Simulation summary

orthorhombic intermetallic Pt<sub>4</sub>NiCu<sub>11</sub> [Fmmm], neutral vacancy on the Cu sublattice (site 4 of 5), vs. pure elements, 32 atoms/cell
functional: BEEF-vdW
remark: doubtful: it includes the strain energy of another functional's geometry
E<sub>f</sub>: 1.01 eV

orthorhombic tantalum titanium carbide (Ta<sub>2</sub>TiC<sub>3</sub>) [Pmmm]
functional: r2SCAN
length of lattice vector a: 3.128 angstrom
cell parameter along the b axis: 4.425 angstrom
unit-cell parameter c: 9.371 angstrom

orthorhombic calcium tin telluride (Ca<sub>2</sub>SnTe<sub>3</sub>) [Immm]
functional: HSE06
theoretical electronic band gap: 1.59 eV

TaSnS3Se [P3m1]
functional: r2SCAN-L
mean density of states in a window of roughly ±0.4 eV centred on E<sub>F</sub>: 0.300 states/eV per atom

monoclinic intermetallic FeAg<sub>4</sub>Pd<sub>2</sub>Cu<sub>2</sub> [Cm]
functional: OFR2
net magnetization: 0.38 μB/atom

orthorhombic RbCO<sub>2</sub> [Pbam], (010) surface, 11.3 Å thick film
functional: r2SCAN
WF: 3.89 eV

tetragonal Ir<sub>2</sub>CaSiGe [P4/nmm]
functional: LDA
mean density of states in a window of roughly ±0.2 eV centred on E<sub>F</sub>: 0.483 states/eV per atom

tetragonal intermetallic V<sub>5</sub>W<sub>2</sub>Cr [I4/mmm], Mo replacing Cr, sublattice concentration 1/4
functional: HSE06
energy of substitution: -1.29 eV

In2Ga2N3As [R3m], (11-20) surface, 8.9 Å film
functional: r2SCAN+D3(BJ)-ATM
conduction band minimum below the vacuum level: 4.64 eV

tetragonal barium vanadium oxide (Ba<sub>3</sub>VO<sub>5</sub>) [I4/mcm], neutral native Ba interstitial, periodic cell with 36 atoms
functional: HSE06
theoretical largest eigenvalue gap in the neighborhood of the Fermi level: 1.819 eV
theoretical ε(lowest unoccupied) − ε(highest occupied): 1.819 eV
total magnetization of the cell: 6 Bohr magnetons
largest local magnetic moment (spin contribution): 1.459 Bohr magnetons

Y4CSeS2 [P2/m]
functional: HSE06
mean density of states in a window of roughly ±0.4 eV centred on E<sub>F</sub>: 0.238 states/eV per atom
VRH shear modulus G: 66.23 GPa
polycrystalline Young's modulus (Hill): 161.9 GPa
ν<sub>VRH</sub>: 0.222

ScAlTa2O8 [P2/m]
functional: LDA
theoretical largest eigenvalue gap in the neighborhood of the Fermi level: 1.995 eV
theoretical ε(lowest unoccupied) − ε(highest occupied): 1.995 eV